First-principles data

Calculations on the H_i-H_i associate in monoclinic ZrO2 (charge +1, spin 1/2, about C1 symmetry, nucleus: Zr with 7 O at 2.04 to 2.32 Å, 4.0 Å from the atom with the most spin) with r2SCAN on HSE06 geometries (remark: hardly checked against measurements for such a metal; this charge is never the stable one; much of the isotropic part may be the PAW potential's error; the isotropic part is numerically unsure by about 3 MHz; the orbital term is left out, and may be large; the isotropic part lacks core polarization; in a test radical the isotropic part was over 25% off the all-electron value) yield a ⁹¹Zr isotropic hyperfine coupling constant of 6.24 MHz.
With r2SCAN on HSE06 geometries, we obtain for the point defect Fe_Hf in HfZrO4 in Pc, No. 7 (polar orthorhombic phase, Hf and Zr in alternate (001) planes, charge -1, spin 5/2, about C1 symmetry, nucleus: Zr with 7 O at 2.02 to 2.29 Å, 3.59 Å from the atom with the most spin) (remark: hardly checked against measurements for such a metal; the isotropic part is numerically unsure by about 3 MHz; the isotropic part lacks core polarization; in a test radical the isotropic part was over 25% off the all-electron value) a ⁹¹Zr isotropic hyperfine coupling constant of -1.50 MHz.